Simulation summary

With r2SCAN+U, we obtain for MnB2O4 (P21/c) a net spin moment of 0.00 μB/atom. Calculations on ScV₂O₆ (Cm) with r2SCAN+U and HSE06 yield a wavenumber of the most intense infrared band of 488 cm^-1, an I_IR of the strongest band of 3546 km/mol, a combined IR intensity of all vibrational modes of 14076 km/mol and an ω_LO,max of 974 cm^-1. With r2SCAN with spin–orbit coupling, we obtain for positive charge carriers (holes) in Sn₂P₂S₆ (R3̄) a thermopower S with 1e+18 carriers/cm³ at 900 K of 748 μV K⁻¹, a thermopower S with 1e+19 carriers/cm³ at 900 K of 550 μV K⁻¹, a thermopower S with 1e+20 carriers/cm³ at 900 K of 353 μV K⁻¹ and a thermopower S with 1e+21 carriers/cm³ at 900 K of 163 μV K⁻¹. With r2SCAN+rVV10, we obtain for CrSbS3 (Pnma) a wavenumber shift per unit pressure of the highest-lying mode of 3.8 cm-1/GPa, a mode Grüneisen parameter γ(ω_max) of 0.49, a lowest mode Grüneisen parameter γ_i, excluding modes below 50 cm-1 of 0.0 and an incompressibility of 47 GPa. With r2SCAN with spin–orbit coupling, we obtain for ordered Hg₀.₅Zn₀.₅Te (Cm) (remark: The undoped crystal's own electrons and holes change the coefficient by 10 μV/K or more up to 10¹⁸ per cm³ at 600 K and up to 10¹⁹ at 900 K, and the second set's often at heavier doping and lower temperature too. Those values, of which some even have their sign reversed, hang on the gap, and on giving electrons and holes the same relaxation time. r2SCAN usually makes a gap too narrow. HSE06 gives these bands a gap of 0.72 eV) an intrinsic electrical conductivity in the most conductive direction divided by the relaxation time at 300 K of 0.0019 ×10¹⁸ per Ω m s, an intrinsic electrical conductivity in the most conductive direction divided by the relaxation time at 600 K of 0.11 ×10¹⁸ per Ω m s, an intrinsic electrical conductivity in the most conductive direction divided by the relaxation time at 900 K of 0.52 ×10¹⁸ per Ω m s, a σ_2/τ (undoped, 300 K) of 0.0016 ×10¹⁸ per Ω m s, a σ_2/τ (undoped, 600 K) of 0.10 ×10¹⁸ per Ω m s and a σ_2/τ (undoped, 900 K) of 0.48 ×10¹⁸ per Ω m s. Calculations on AgCuF₆ (P312) (at 300 kelvin) with r2SCAN meta-GGA yield an upper cut-off frequency enclosing 50% of the integrated spectral thermal conductivity κ(ω) of 66 cm^-1 and an upper cut-off frequency enclosing 90% of the integrated spectral thermal conductivity κ(ω) of 126 cm^-1. Calculations on matlockite-type SrClF with r2SCAN meta-GGA yield a Sr RMS displacement per axis at 0 K of 0.042 Å, a Cl RMS displacement per axis at 0 K of 0.058 Å and a F RMS displacement per axis at 0 K of 0.062 Å. With r2SCAN meta-GGA, we obtain for Ca₂TiO(PO₄)₂ (Cc) an elastic tensor component C11 of 205 GPa, an elastic tensor component C12 of 67.4 GPa, an elastic tensor component C13 of 72.6 GPa, an elastic tensor component C22 of 219 GPa, an elastic tensor component C23 of 83.9 GPa and an elastic tensor component C33 of 129 GPa.